LiSbO<sub>2</sub> (space group No. 14), gap: G0W0 by the Bethe-Salpeter equation (on r2SCAN's bands) → lowest singlet exciton binding energy from the Bethe–Salpeter equation 0.533 eV, energy separation from S<sub>1</sub> to the first bright excitonic state 0.000 meV, splitting between the lowest singlet and the first non-dark singlet 0.000 meV, total oscillator strength of the first bright excitonic transition 2.77 per nm³, polarization-maximized oscillator strength of the lowest bright excitonic transition 8.3 per nm³, energy of the lowest singlet exciton relative to the lowest triplet 385.4 meV